Calculated properties

HSE06 hybrid DFT predicts that Sr_Mg in cubic magnesium oxide (MgO) (Fm-3m) (neutral) has a distance between Sr and its 6 nearest O neighbours of 2.27 Å and a Sr–O stretching force constant for the 6 nearest O neighbors of 7.4 eV/Å².